Computed values

| compound | symmetry | case | functional | remark | result |
|---|---|---|---|---|---|
| c-Si | - | zinc–lithium complex (Zn_Si–Li_i), charge -1, atom: Li with 1 Zn at 2.33 Å and 9 Si at 2.50 to 2.82 Å, part of the defect | HSE06 ΔSCF on r²SCAN geometries | such values missed their lab check, which had only other elements; one k-point can split like atoms by about 0.3 eV | Li 1s core-level shift with respect to the lithium interstitial in the +1 charge state -1.20 eV |
| wurtzite ZnO | - | sulfur–lithium complex (S_O–Li_i), charge +1, atom: Li with 3 O at 1.93 to 1.94 Å, 6 Zn at 2.42 to 2.50 Å and 1 S at 2.57 Å, part of the defect | r²SCAN ΔSCF | such values missed their lab check, which had only other elements | Li 1s core-level binding energy shift relative to substitutional Li on the Zn site in charge state -1 2.56 eV; initial-state Li 1s binding-energy shift with respect to the Li_Zn defect with charge -1 3.03 eV; final-state component of the Li 1s CLS (vs. Li_Zn with q = -1) -0.47 eV |
| alpha-quartz SiO2 | - | tin–lithium complex (Sn_Si–Li_i), charge +1, atom: Li with 4 O at 1.96 to 1.97 Å and 1 Si at 2.57 Å, part of the defect | PBEsol ΔSCF on r²SCAN geometries | such values missed their lab check, which had only other elements | Li 1s core-level shift with respect to the lithium interstitial in the +1 charge state -0.37 eV |
| InGaZnO4 | #10 | lithium–magnesium complex (LiZn–MgZn), Ga and Zn ordered in rows, charge -1, atom: Li with 5 O at 1.95 to 2.45 Å, part of the defect | PBEsol ΔSCF on r²SCAN geometries | such values missed their lab check, which had only other elements | Li 1s core-level binding energy shift relative to substitutional Li on the Zn site in charge state -1 0.02 eV |